When a neutral vacant P site (site 1 of 5) in InAl6P5As2 in Imm2 (28-atom cell) is calculated with PBEsol, the calculated maximum bandgap in the neighbourhood of the Fermi energy is 0.468 eV and the calculated E_LUMO − E_HOMO is 0.000 eV.